Crystal  Symmetry  Case  Functional  Result
Ba4Cu3O6(O2)  Cmcm  -  r²SCAN  net moment 0.00 μB/atom
Rh3Ir5  P4/mmm  -  r²SCAN  energy of formation -0.02 eV/atom
Ir2Mo3O12  R-3c  -  r²SCAN  volume 17.4 Å³/atom
Bi6Sc5IrTe6O36  P321  -  r²SCAN  net moment 0.00 μB/atom
clinopyroxene CaMgSi2O6  -  (1 1 0) slab  r²SCAN  ionization energy 7.34 eV
KCuIn2S4  I-42m  face: (0 0 1)  PBEsol, with faces that a learned potential relaxed and DFT didn't  formation energy of a 5 nm particle, from slabs that a learned potential relaxed and DFT didn't -0.546 eV per atom
Rb12Na5MoBi5Cl  Amm2  -  r²SCAN+rVV10  volume 43.4 Å³/atom
ZrTiMoO7  P21/c  (1 0 0) slab  band alignment in G0W0 (on r²SCAN's bands)  ionisation energy by G0W0 9.63 eV; electron affinity by G0W0 at the most stable face 5.35 eV